Formula & System & Method & Remark & Shortest Ru–H bond [angstrom] & Maximum Ru–H bond length [angstrom] & min. Ru-Ru bond distance [angstrom] & Longest Ru-Ru bond distance [angstrom] & Ru–C bond length to the adsorbate [angstrom] \\
\hline
Ru(0001), with a full layer of H in fcc hollows & surface Ru atom (bonded to 2 H and 9 Ru, and to C of the adsorbate; 0.1 Å above the adsorbate-free surface's top heavy atom) beside intact adsorbed 3-hexyne, coverage 0.99 per nm² & r2SCAN+rVV10 & at best metastable, as a reacted form is lower; a bond of the surface opens & 1.79 & 1.82 & 2.61 & 2.77 & 2.07 \\